Simulation summary

According to LC-ωPBE-D3(BJ)/SMD//B3LYP-D4 with no outer waters, the aqueous half-reaction [MnO4]⁻ + H⁺ + e⁻ ⇌ [MnO3(OH)]⁻ (remark: the same calculation in ωB97M-V/SMD missed its lab check; the method's mean absolute error on like measurements is 0.44 V) has a standard potential E° vs. SHE of 1.63 V.

According to rev-vdW-DF2, the reaction CuI* + B* → Cu* + BI* on Cu(111) (remark: this method puts whole depositions too far uphill) has a reaction energy for separately adsorbed reactants and products of -0.27 eV.

At the rev-vdW-DF2 level, PhSH adsorbed on bare W(110) (coverage 0.88 per nm², intact) (remark: the same calculation in r2SCAN+rVV10 missed its lab check; at best metastable, as a reacted form is lower in r2SCAN+rVV10) shows an Ead (negative values indicate attraction to the surface) of -3.39 eV.

According to PBE0-D3(BJ)//ωB97X-D3(BJ), the gas-phase reaction Si(CH3)3(N(CH3)2) + SiH(OSiH3)3 → Si(CH3)3(Si(OSiH3)3) + HN(CH3)2 (second reactant: a molecular model of a hydride; surface modeled: silica) (remark: not checked against measurements) has a ΔH of reaction at 298 K of 54.4 kJ mol⁻¹.

According to ωB97M-V/SMD//B3LYP-D4, the third transition state (TS3) in the mechanism by which H3PO4 breaks the Ga–P bond of Ga(OH)2(H2O)-PH2 (a cluster representing GaP) in water (3 further explicit waters, etchant at 1 mol/L, a path on which the metal first binds the new group; at this point: Ga-P breaks) has a Wiberg bond index (WBI) for the Ga-P bond to the departing group of 0.20, an IAO charge on the central Ga atom of 1.32 e and an IAO charge on the leaving P of 0.12 e.

According to r2SCAN-D4//ωB97X-D3(BJ), the gas-phase dissociative electron attachment e⁻ + [LiH]2 → LiH⁻ + LiH (remark: not checked against measurements) has a reaction threshold energy from thermochemistry at 0 K of 1.54 eV.

At the r2SCAN meta-GGA level, an O atom (bonded to 2 In and 1 Ga at 1.84 to 2.19 Å) in amorphous In-Ga-Zn oxide (In:Ga:Zn = 2:2:1) (defect-free, quenched sample 5) (remark: such values missed their lab check; a learned potential made the glass) shows a ¹⁷O quadrupole coupling constant (C_Q) of -3.31 MHz and a η (EFG) of 0.66.

According to rev-vdW-DF2, one germanium atom incorporated on the rhodium sublattice of RhAl at 0.2 Å below the Al/Rh-terminated (110) face has a height h of Ge above the top atoms of the bare surface of 0.21 Å, a Ge displacement from the ideal lattice site of 0.40 Å, a d_min(Ge–Al) of 2.72 Å, a d_min(Ge–Rh) of 2.83 Å, a net Bader charge of Ge of -0.60 e and a maximal displacement magnitude among host atoms of 0.19 Å.